Calculated properties

We ran PW6B95-D3(BJ)//ωB97X-D3(BJ) on the insertion reaction Ti(CH3)Cl3 + SiF2 → Ti(SiClF2)(CH3)Cl2 in the gas phase (remark: the same calculation in ωB97M-V missed its lab check on transition metals' reaction enthalpies) and found that its H(products) − H(reactants) at 298 K is -43.5 kJ mol⁻¹.

When CuI + CH3CH2I → Cu(C2H5)I2 (gas phase, oxidative addition) is calculated with CCSD(T)//ωB97X-D3(BJ) (remark: the same calculation in ωB97M-V missed its lab check on transition metals' reaction enthalpies; a species has a lower, rearranged form; the path may end in a higher isomer of the product; a species is a high-lying triplet, not what would really form), the H(products) − H(reactants) at 298 K is 52.6 kJ mol⁻¹.

When the reaction of Sn(CH3O)3Cl with CH3OH to form Sn(CH3O)4 and HCl in the gas phase is calculated with r2SCAN-D4//ωB97X-D3(BJ), the H(products) − H(reactants) at 298 K is 65.3 kJ mol⁻¹.

When the gas-phase ligand exchange CuI + SiH2Cl2 → CuH + SiHCl2I is calculated with r2SCAN-D4//ωB97X-D3(BJ) (remark: not checked against measurements), the H(products) − H(reactants) at 298 K is 77.0 kJ mol⁻¹.

When the gas-phase reaction CoCp(CO)2 + SiF(OSiH3)3 → CoF(CO)2 + Si(OSiH3)3(cyclo[CHCHCHCHCH]) (second reactant: a molecular model of a fluoride; surface modeled: silica) is calculated with PW6B95-D3(BJ)//ωB97X-D3(BJ) (remark: not checked against measurements), the H(products) − H(reactants) at 298 K is 219.4 kJ mol⁻¹.

When the gas-phase reaction CH2CNCCH → CH2CN + CHC is calculated with ωB97M(2)//PBE0-D3(BJ) (remark: not checked against measurements), the 298 K enthalpy of reaction is 357.8 kJ mol⁻¹.

We ran PBE0-D3(BJ)//ωB97X-D3(BJ) on the gas-phase ligand-exchange reaction NbI5 + BCl3 → NbClI4 + BCl2I (remark: not checked against measurements) and found that its H(products) − H(reactants) at 298 K is 21.3 kJ mol⁻¹.

We ran PW6B95-D3(BJ)//ωB97X-D3(BJ) on the gas-phase abstraction Ir(Me-amd)(CO)2 + Cl → Ir(CH3NC(CH2)NCH3)(CO)2 + HCl (Me-amd: N,N'-dimethylacetamidinate) (remark: the same calculation in ωB97M-V missed its lab check on transition metals' reaction enthalpies) and found that its H(products) − H(reactants) at 298 K is -34.9 kJ mol⁻¹.

When the gas-phase protolysis Si(CH3)(N(CH3)2)(NH2)2 + NH3 → Si(N(CH3)2)(NH2)3 + CH4 is calculated with ωB97M-V//ωB97X-D3(BJ), the H(products) − H(reactants) at 298 K is -70.2 kJ mol⁻¹, the Gibbs free energy of reaction at 100 °C and 1 bar is -62.9 kJ mol⁻¹, the Gibbs free energy of reaction at 200 °C and 1 bar is -60.9 kJ mol⁻¹, the Gibbs free energy of reaction at 300 °C and 1 bar is -58.9 kJ mol⁻¹ and the Gibbs free energy of reaction at 400 °C and 1 bar is -56.9 kJ mol⁻¹.

When the gas-phase protolysis WH2Cp2 + (CH3)3CNH2 → WH((CH3)3CNH)Cp2 + H2 is calculated with r2SCAN-D4//ωB97X-D3(BJ) (remark: the same calculation in ωB97M-V missed its lab check on transition metals' reaction enthalpies), the H(products) − H(reactants) at 298 K is 50.8 kJ mol⁻¹.

When Ru(CO)3 + SiHCl3 → RuH(SiCl3)(CO)3 (gas phase, oxidative addition) is calculated with PBE0-D3(BJ)//ωB97X-D3(BJ) (remark: the same calculation in ωB97M-V missed its lab check on transition metals' reaction enthalpies), the H(products) − H(reactants) at 298 K is -187.6 kJ mol⁻¹.

When the reaction of W(CH3)6 with N2H4 to form W(NH2NH)(CH3)5 and CH4 in the gas phase is calculated with PW6B95-D3(BJ)//ωB97X-D3(BJ) (remark: the same calculation in ωB97M-V missed its lab check on transition metals' reaction enthalpies), the H(products) − H(reactants) at 298 K is -131.8 kJ mol⁻¹.

We ran r2SCAN-D4//ωB97X-D3(BJ) on the gas-phase ligand-exchange reaction TiHCl3 + BH3 → TiH2Cl2 + BH2Cl (remark: not checked against measurements) and found that its H(products) − H(reactants) at 298 K is 105.4 kJ mol⁻¹.

When the gas-phase ligand exchange TiH(CH3)Cl2 + SiH4 → TiH2(CH3)Cl + SiH3Cl is calculated with r2SCAN-D4//ωB97X-D3(BJ) (remark: not checked against measurements), the H(products) − H(reactants) at 298 K is 129.0 kJ mol⁻¹.

We ran r2SCAN-D4//ωB97X-D3(BJ) on the reaction of InCl3 with H2O2 to form In(OOH)Cl2 and HCl in the gas phase and found that its H(products) − H(reactants) at 298 K is 73.6 kJ mol⁻¹.

We ran r2SCAN-D4//ωB97X-D3(BJ) on the gas-phase protolysis Ta((CH3)3CN)(N(CH3)2)3 + H2O2 → Ta((CH3)3CN)(N(CH3)2)2(OOH) + HN(CH3)2 (remark: the same calculation in ωB97M-V missed its lab check on transition metals' reaction enthalpies) and found that its H(products) − H(reactants) at 298 K is -72.2 kJ mol⁻¹.